Computed values

[r²SCAN+U] CrSiF₆ (10-1) (P-1), F-terminated, with F and F beneath: computed band gap at the surface = 1.08 eV
[hybrid DFT (HSE06)] ScNbCo₂Bi₂ (001) (Pmn2₁), Co-terminated, with ScBi beneath, from the bulk band edges: VBM depth below vacuum = 4.1 eV
[hybrid DFT (HSE06)] SrLaCoO₄ (110) (I4mm), terminated by half a plane of O, with SrLaCoO₂ beneath, from the bulk band edges: VBM depth below vacuum = 6.4 eV
[r²SCAN with HSE06 band edges] KBH4 (P42/nmc), H vacancy, in equilibrium with the phases into which the crystal would decompose: defect formation energy at the valence band maximum (q = +1) = -1.96 eV, defect formation energy at the valence band maximum (q = 0) = 1.29 eV, defect formation energy at the valence band maximum (q = -1) = 7.53 eV